DFT results

La₂Rh₂In (P4/mbm, tetragonal) / r²SCAN / cell volume per atom: 23.4 Å³ per atom
RbK₂Ba₃P₃ (Amm2, orthorhombic) / r²SCAN+rVV10 / cell volume per atom: 33.0 Å³ per atom
Ru₂BeO (P3m1, trigonal), no spin / r²SCAN / cell volume per atom: 10.4 Å³ per atom
Na₅SbS₄Cl₂ (Amm2, orthorhombic) / r²SCAN+rVV10 / cell volume per atom: 25.2 Å³ per atom